Calculated properties

[rev-vdW-DF2] Mo3TiS2Te6 (P3m1), pressure: 4.5 GPa: mean atomic volume = 22 A^3/atom
[DFT (PBEsol)] GaIn5P6 (P3m1), ε_biax = +1% in the (0001) plane: mean atomic volume = 25 A^3/atom
[TM] NiPt2Ta3 (P2_1/m): DOS near E_F (about ±0.4 eV) = 0.827 states/eV per atom
[DFT (PBEsol)] silica (SiO2) (P2_1), strained +3% in shear between [100] and [010]: m_e* = 0.55 m0 [expt.: SiO2 (amorphous): electron mass 0.5 m_e (film, tunnelling effective mass, thermally grown thin oxide, Fowler-Nordheim tunnelling)]
[DFT (r2SCAN)] Ti5Co2 (C2/c): shortest Ti–X distance (X in the first shell) = 2.301 Å, maximum first-shell bond length around titanium = 3.059 Å
[PET-OMAD-S (machine-learned potential)] ZnTi3 (I4/mmm): formation energy = -0.1 eV atom⁻¹
[rVV10] C4H5N3Te (P-1) (remark: without LO-TO splitting): highest Γ-point phonon frequency = 3256 cm^-1
[evGW0@r2SCAN] LaAlSe2 (Cm), at 1.5 GPa (remark: doubtful): calculated E_gap = 1.2 eV